{"compound": "tetragonal SnPb2S2Se", "space_group": "I4mm, no. 107", "system": "under uniaxial strain of +1.5% in the [100] direction, other dimensions fixed", "method": "DFT (PBEsol)", "strain-induced change in total energy [meV per atom]": 1.649, "applied uniaxial stress (σ > 0 for tension) [GPa]": 1.395}
{"compound": "hexagonal Mn2SeTe", "space_group": "P-6m2, no. 187", "system": "(0001) biaxial strain, ε = -1.2%", "method": "PET-OMat-S (machine-learned potential)", "strain-induced change in total energy [meV per atom]": 1.352, "mean in-plane stress σ_∥ (positive = tensile) [GPa]": -0.783}
{"compound": "triclinic Zr3HfO8", "space_group": "P1, no. 1", "system": "(001) biaxial strain, ε = -3%", "method": "DFT (PBE)", "strain-induced change in total energy [meV per atom]": 26.37, "mean in-plane stress σ_∥ (positive = tensile) [GPa]": -11.74}
{"compound": "B20 CoSi", "space_group": "P213", "system": "+1.6% biaxial strain in the (111) plane", "method": "GFN1-xTB (tight binding)", "strain-induced change in total energy [meV per atom]": 4.832, "mean in-plane stress σ_∥ (positive = tensile) [GPa]": 3.974}
{"compound": "hexagonal MoWS2Se2", "space_group": "P-6m2, no. 187", "system": "(0001) biaxial strain, ε = +1%", "method": "PBEsol+D3(BJ)-ATM", "strain-induced change in total energy [meV per atom]": 3.044, "mean in-plane stress σ_∥ (positive = tensile) [GPa]": 2.716}
{"compound": "ZnGeN2", "space_group": "P3m1", "system": "+2.4% biaxial strain in the (10-10) plane, other dimensions held", "method": "PET-OMAD-S+D3(BJ) (machine-learned potential)", "strain-induced change in total energy [meV per atom]": 14.95, "mean in-plane stress σ_∥ (positive = tensile) [GPa]": 8.283}
{"compound": "tetragonal GaSc3N4", "space_group": "P4/mmm, no. 123", "system": "strained +3.6% in shear between [100] and [001]", "method": "DFT (PBEsol)", "strain-induced change in total energy [meV per atom]": 6.923, "tangential stress [GPa]": 5.704}
{"compound": "orthorhombic CuNiCo", "space_group": "Imm2, no. 44", "system": "strained +2.4% in shear between [010] and [100]", "method": "EAM (force field)", "strain-induced change in total energy [meV per atom]": 2.153, "tangential stress [GPa]": 2.548}
{"compound": "epsilon-FeSi", "space_group": "P213", "system": "-1.5% uniaxial strain along [111]", "method": "DFT (PBEsol)", "strain-induced change in total energy [meV per atom]": 3.157, "applied uniaxial stress (σ > 0 for tension) [GPa]": -6.241}
{"compound": "monoclinic CaCdMg2Se4", "space_group": "Cm, no. 8", "system": "+3% biaxial strain parallel to (001), zero out-of-plane strain", "method": "SevenNet-l3i5 (machine-learned potential)", "strain-induced change in total energy [meV per atom]": 14.31, "mean in-plane stress σ_∥ (positive = tensile) [GPa]": 2.421}
{"compound": "rhombohedral GaBP2", "space_group": "R3m, no. 160", "system": "(0001) biaxial strain, ε = -3%", "method": "DFT (PBEsol)", "strain-induced change in total energy [meV per atom]": 22.72, "mean in-plane stress σ_∥ (positive = tensile) [GPa]": -7.825}
{"compound": "hexagonal zinc sulfide", "system": "+0.8% [11-20] uniaxial strain", "method": "PET-OMAD-S (machine-learned potential)", "strain-induced change in total energy [meV per atom]": 0.345, "applied uniaxial stress (σ > 0 for tension) [GPa]": 0.726}